Simulation summary

DFT (PBEsol) predicts that Fe4Co3NiB4 (Amm2) (remark: doubtful: two programs disagree under PBEsol) has a reflectance at 589 nm of 56.35 %, an extinction coefficient at 589 nm of 3.422 and an extinction coefficient at 193 nm of 1.940.

MS-PBEl gives Fe4AlSi3 (P4/mmm) a reflectance at 589 nm of 41.98 %, a refractive index at 589 nm of 3.966, an extinction coefficient at 589 nm of 1.637, a refractive index at 193 nm of 3.346 and an extinction coefficient at 193 nm of 1.927.

mTASK predicts that HfV2WO10 (P4) has a reflectance at 589 nm of 15.90 %, a refractive index at 589 nm of 2.326, an extinction coefficient at 589 nm of 0.015, a refractive index at 193 nm of 1.613 and an extinction coefficient at 193 nm of 1.232.

WC gives ordered In0.5Ga0.5As (Cmmm) a reflectance at 589 nm of 71.76 %, a refractive index at 589 nm of 3.255, an extinction coefficient at 589 nm of 5.291, a refractive index at 193 nm of 0.500 and an extinction coefficient at 193 nm of 2.334.